Formula & Symmetry & Method & Result \\
\hline
Ag$_{2}$ZrSn & P4/mmm & r2SCAN & interband ε2 (3 eV) 16; interband ε2 (5 eV) 6.8 \\
Sc2Pd3Zn4 & C2/m & r2SCAN & interband ε2 (3 eV) 14; interband ε2 (5 eV) 7.5 \\
Ti$_{3}$Pd & Pm$\bar{3}$n & r2SCAN & interband ε2 (3 eV) 10; interband ε2 (5 eV) 9.1 \\
Nb$_{5}$B$_{2}$Sb & I4/mcm & r2SCAN & interband ε2 (0.5 eV) 66; interband ε2 (0.75 eV) 51; interband ε2 (1 eV) 35; interband ε2 (1.25 eV) 31; interband ε2 (1.5 eV) 30; interband ε2 (2 eV) 22 \\
Ba$_{2}$Au$_{6}$GeSb & C2/m & r2SCAN & interband ε2 (0.5 eV) 79; interband ε2 (0.75 eV) 48; interband ε2 (1 eV) 28; interband ε2 (1.25 eV) 25; interband ε2 (1.5 eV) 21; interband ε2 (2 eV) 12 \\
SrRuSn4 & I4/mcm & r2SCAN & interband ε2 (0.5 eV) 16; interband ε2 (0.75 eV) 26; interband ε2 (1 eV) 24; interband ε2 (1.25 eV) 23; interband ε2 (1.5 eV) 24; interband ε2 (2 eV) 12 \\
Pd6Au2Sb & C2/m & r2SCAN & interband ε2 (0.5 eV) 100; interband ε2 (0.75 eV) 82; interband ε2 (1 eV) 53; interband ε2 (1.25 eV) 38; interband ε2 (1.5 eV) 29; interband ε2 (2 eV) 19 \\
BaMg$_{2}$IrZn & P4/mmm & r2SCAN & interband ε2 (3 eV) 11; interband ε2 (5 eV) 4.8 \\
LaCuGaGe$_{2}$ & I$\bar{4}$m2 & r2SCAN & interband ε2 (3 eV) 18; interband ε2 (5 eV) 9.9 \\
Sr$_{3}$Zn$_{7}$Ga$_{4}$ & C2/m & r2SCAN & interband ε2 (0.5 eV) 53; interband ε2 (0.75 eV) 53; interband ε2 (1 eV) 48; interband ε2 (1.25 eV) 43; interband ε2 (1.5 eV) 34; interband ε2 (2 eV) 22 \\
Pt$_{3}$GaB & P2$_{1}$/m & r2SCAN & interband ε2 (0.5 eV) 51; interband ε2 (0.75 eV) 34; interband ε2 (1 eV) 30; interband ε2 (1.25 eV) 25; interband ε2 (1.5 eV) 22; interband ε2 (2 eV) 18 \\
La$_{2}$Pd$_{3}$AuSi$_{4}$ & P$\bar{4}$m2 & r2SCAN & interband ε2 (3 eV) 9.0; interband ε2 (5 eV) 7.3 \\
La$_{3}$BiNTe & P2$_{1}$/m & r2SCAN+rVV10 & interband ε2 (0.5 eV) 13; interband ε2 (0.75 eV) 7.4; interband ε2 (1 eV) 4.1; interband ε2 (1.25 eV) 3.5; interband ε2 (1.5 eV) 3.6; interband ε2 (2 eV) 6.1 \\
V & Fddd & r2SCAN & interband ε2 (0.5 eV) 49; interband ε2 (0.75 eV) 40; interband ε2 (1 eV) 34; interband ε2 (1.25 eV) 32; interband ε2 (1.5 eV) 28; interband ε2 (2 eV) 27 \\
SmZn$_{2}$ & Imma & r2SCAN & interband ε2 (0.5 eV) 49; interband ε2 (0.75 eV) 46; interband ε2 (1 eV) 38; interband ε2 (1.25 eV) 31; interband ε2 (1.5 eV) 20; interband ε2 (2 eV) 16 \\
Cu$_{2}$IrIn & P4/mmm & r2SCAN & interband ε2 (0.5 eV) 43; interband ε2 (0.75 eV) 28; interband ε2 (1 eV) 30; interband ε2 (1.25 eV) 25; interband ε2 (1.5 eV) 24; interband ε2 (2 eV) 16 \\